Simulation summary

Q: What does PBEsol give for MoPtSeTe3 (P3m1)?
A: The calculated energy gap is 0.00 eV.

Q: What does PBE+D3(BJ) give for Bi2Se (P-3m1) (+3.6% uniaxial strain along [11-20])?
A: The uniaxial normal stress (compression negative) is 1.223 GPa.

Task: estimate the PBE+D3(BJ) result for SiPI (Ima2) (remark: doubtful: the gap is so narrow that the bands may be inverted).
Answer: electron effective mass 0.33 m₀

Q: What does PBEsol give for Zn2Mg2SeTe3 (Pm) (+2% biaxial strain in the (001) plane)?
A: The cell length a is 7.618 Å, the unit-cell edge length b is 4.413 Å, the lattice constant c is 7.508 Å, the ρ_calc is 4.480 g/cm3, the mean nearest-neighbour distance is 2.624 Å and the d_min(Se–first shell) is 2.550 Å.